Calculated properties

| formula | space group | case | theory | result |
|---|---|---|---|---|
| 1T-GeS2 | P-3m1 | - | PBEsol on HSE06 bands + SOC | μ$_n$ (directional avg., T = 300 K) 76.00 cm² V⁻¹ s⁻¹; basal-plane electron mobility at room temperature 96.82 cm² V⁻¹ s⁻¹; c-axis component of the electron mobility tensor at room temperature 34.35 cm² V⁻¹ s⁻¹; directionally averaged hole mobility at room temperature 42.90 cm² V⁻¹ s⁻¹; in-plane (ab) hole mobility at room temperature 60.35 cm² V⁻¹ s⁻¹; c-axis hole mobility at room temperature 7.991 cm² V⁻¹ s⁻¹ |
| AlBAs$_2$ | R3m | -3% uniaxial strain parallel to [1$\bar{1}$00] | PBEsol on HSE06 bands + SOC | μ$_n$ (directional avg., T = 300 K) 655.6 cm² V⁻¹ s⁻¹; electron mobility μ$_e$ at room temperature averaged over directions normal to the stress axis 731.1 cm² V⁻¹ s⁻¹ |
| zinc-blende beryllium selenide | - | - | PBEsol on HSE06 bands + SOC | μ$_n$ (directional avg., T = 300 K) 480.8 cm² V⁻¹ s⁻¹; 300 K electron mobility averaged within the strain plane 480.8 cm² V⁻¹ s⁻¹; out-of-plane component of the electron mobility μ$_n$ under in-plane strain (300 K) 480.8 cm² V⁻¹ s⁻¹; directionally averaged hole mobility at room temperature 241.8 cm² V⁻¹ s⁻¹; hole mobility at room temperature averaged over directions in the strained plane 241.8 cm² V⁻¹ s⁻¹; hole mobility μ$_⊥$ at room temperature (perpendicular to the strain plane) 241.8 cm² V⁻¹ s⁻¹ |
| Mg3ZnO4 | R-3m | -1% uniaxial strain along [0001] | PBEsol on HSE06 bands + SOC | μ$_n$ (directional avg., T = 300 K) 196.2 cm² V⁻¹ s⁻¹; electron mobility μ$_e$ in the loading direction at room temperature 201.3 cm² V⁻¹ s⁻¹; electron mobility μ$_e$ at room temperature averaged over directions normal to the stress axis 193.6 cm² V⁻¹ s⁻¹ |
| GaBNAs | P-6m2 | - | PBEsol on HSE06 bands + SOC | μ$_n$ (directional avg., T = 300 K) 1548 cm² V⁻¹ s⁻¹; basal-plane electron mobility at room temperature 2206 cm² V⁻¹ s⁻¹; c-axis component of the electron mobility tensor at room temperature 232.9 cm² V⁻¹ s⁻¹; 300 K electron mobility averaged within the strain plane 2206 cm² V⁻¹ s⁻¹; out-of-plane component of the electron mobility μ$_n$ under in-plane strain (300 K) 232.9 cm² V⁻¹ s⁻¹; directionally averaged hole mobility at room temperature 725.6 cm² V⁻¹ s⁻¹ |
| CdZnSSe | Pmm2 | -1.2% (001) biaxial strain | PBEsol on HSE06 bands + SOC | μ$_n$ (directional avg., T = 300 K) 524.3 cm² V⁻¹ s⁻¹; 300 K electron mobility averaged within the strain plane 524.4 cm² V⁻¹ s⁻¹; out-of-plane component of the electron mobility μ$_n$ under in-plane strain (300 K) 524.0 cm² V⁻¹ s⁻¹; directionally averaged hole mobility at room temperature 64.25 cm² V⁻¹ s⁻¹; hole mobility at room temperature averaged over directions in the strained plane 74.30 cm² V⁻¹ s⁻¹; hole mobility μ$_⊥$ at room temperature (perpendicular to the strain plane) 44.17 cm² V⁻¹ s⁻¹ |
| RbKCa2P2 | P4mm | - | PBEsol on HSE06 bands + SOC | μ$_n$ (directional avg., T = 300 K) 82.43 cm² V⁻¹ s⁻¹; basal-plane electron mobility at room temperature 86.00 cm² V⁻¹ s⁻¹; c-axis component of the electron mobility tensor at room temperature 75.29 cm² V⁻¹ s⁻¹ |
| LiZrRuSb | F$\bar{4}$3m | - | PBEsol on HSE06 bands + SOC | μ$_n$ (directional avg., T = 300 K) 59.53 cm² V⁻¹ s⁻¹; directionally averaged hole mobility at room temperature 88.52 cm² V⁻¹ s⁻¹ |